Computed values

Within ωB97M-V with measured sublimation enthalpies, the reaction 2 Cu(hfac)(vtms)(g) → Cu(s) + Cu(hfac)2(g) + 2 vtms(g) (hfac: hexafluoroacetylacetonate, vtms: vinyltrimethylsilane, SiC5H12) (remark: this method missed its lab check) is found to have an enthalpy change of the reaction at 298 K of 0.63 eV.

The band of the bend of OH bonded to Si (mixed with the Si-O stretch of OH bonded to Si; motion of the slab's own bonds; 2 modes per cell) at the reacting site before the step O-H* + SiMe3Cl → O-SiMe2Cl* + CH4 on α-cristobalite SiO2(101) with 4.9 single silanols per nm² (1.6 nm² cell) was studied in rev-vdW-DF2 (remark: such values missed their lab check in r2SCAN+rVV10), where its harmonic vibrational frequency (intensity-weighted average) equals 977 1/cm.

Manganese impurity on a silicon site at a pure-edge Lomer dislocation in Si (Fd3̄m) (Burgers vector 1/2⟨110⟩, line along ⟨110⟩, glide plane (001), core structure: 5/7 ring, one defect per 15.4 Å of line) was studied in r²SCAN (remark: the crystal between the cell's cores is strongly sheared), where its shortest bond length of Mn at the dislocation core in the -1 charge state equals 2.53 Å, its Löwdin atomic charge of Mn at the dislocation core (defect charge state -1) equals 0.98 e, its m_Hirshfeld(Mn) at the dislocation core, q = -1 equals 4.15 μ_B, its distance of the lowest-energy site from the dislocation core centre, charge state -1 equals 2.9 Å and its excess Voronoi volume, in the undecorated dislocation core, of the lowest-energy site for defect charge -1 equals 20.7 %.

A Rh substitutional on Ga (RhGa) in Ga₇AlAs₈ (F4̄3m) (ordered alloy, Wyckoff position 4a, coordinated by 4 As at an average distance of 2.46 Å) was studied in HSE (remark: unreliable, as a larger cell changes the relaxation energy greatly), where its Franck-Condon shift d_FC for capture of a hole by a center of charge -1 equals 0.13 eV and its avg. phonon energy (h⁺ capture at q = -1) equals 24 meV.